Calculated properties

Ba2MgS3 (space group Pnma), electrons | r2SCAN with spin–orbit coupling | max. power factor/τ (T = 300 K) 3.0 ×10¹⁰ W/(m K² s) | max. power factor/τ (T = 600 K) 8.1 ×10¹⁰ W/(m K² s) | max. power factor/τ (T = 900 K) 14 ×10¹⁰ W/(m K² s)
Hf1 N2 Zr1 (space group P63/mmc, hexagonal) | r2SCAN meta-GGA | pressure coefficient dω/dp of the highest optical phonon 3.2 cm-1/GPa | Grüneisen parameter of the highest-frequency mode 1.42 | smallest Gruneisen parameter of phonon modes at 50 cm-1 and above 1.4 | B 262 GPa
Mg3 N4 Sn1 Sr1 (space group Cm, monoclinic) | r2SCAN meta-GGA | RI for light linearly polarised in the direction θ = 68° (from z), φ = 180° (from x) 2.376 | index of refraction for b-polarized light 2.377 | RI for light linearly polarised in the direction θ = 22° (from z), φ = 0° (from x) 2.396
Bi1 O4 Zr1 (space group P-1, triclinic), hole carriers | HSE06 with spin–orbit coupling | thermoelectric power at 900 K and a carrier density of 1e+18 cm⁻³ 793 μV/K | thermoelectric power at 900 K and a carrier density of 1e+19 cm⁻³ 595 μV/K | thermoelectric power at 900 K and a carrier density of 1e+20 cm⁻³ 396 μV/K | thermoelectric power at 900 K and a carrier density of 1e+21 cm⁻³ 196 μV/K
NbRuSb half-Heusler | r2SCAN meta-GGA | root-mean-square displacement of Nb along one axis at 0 K 0.033 Å | root-mean-square displacement of Ru along one axis at 0 K 0.032 Å | root-mean-square displacement of Sb along one axis at 0 K 0.032 Å
TaVO4 (space group P2/c), at 600 K | r2SCAN+U | κL along a 5.7 W/mK | lattice thermal conductivity along the b axis 4.4 W/mK | lattice part of the thermal conductivity along c 7.1 W/mK
AgAlSiTe4 (space group I-4) | r2SCAN+rVV10 | volume per atom 30.4 Å3/atom
La2Ti3O9 (space group C2/m), electrons | r2SCAN with spin–orbit coupling | thermoelectric power at 600 K and a carrier density of 1e+18 cm⁻³ -642 μV/K | thermoelectric power at 600 K and a carrier density of 1e+19 cm⁻³ -444 μV/K | thermoelectric power at 600 K and a carrier density of 1e+20 cm⁻³ -250 μV/K | thermoelectric power at 600 K and a carrier density of 1e+21 cm⁻³ -76 μV/K
Bi2 Cl8 Hg3 S2 (space group C2/m, monoclinic) | HSE06 hybrid DFT | optical dielectric constant 4.53 | optical refractive index 2.13 | birefringence magnitude 0.161 | below-bandgap Fresnel reflectance 0.130 | electronic polarisability 51.3 Å³ per formula unit
Cr1 Nb2 O6 (space group P42/mnm, tetragonal) | r2SCAN+U | root-mean-square displacement of Cr along one axis at 298 K 0.055 Å | root-mean-square displacement of Nb along one axis at 298 K 0.066 Å | root-mean-square displacement of O along one axis at 298 K 0.072 Å
Ca2MgN2 (space group P21/c) | r2SCAN meta-GGA | frequency of the most intense IR-active phonon 423 cm⁻¹ | integrated molar absorption coefficient of the strongest IR band 768 km/mol | total IR intensity 4443 km/mol | maximum polar-mode LO frequency ωLO 598 cm⁻¹
Ru (space group P63/mmc, hexagonal) | r2SCAN meta-GGA | ρ(300 K) 15.0 μΩ·cm [lab value: Ru (hcp, P63/mmc): resistivity 7.6 μΩ cm (273 K)]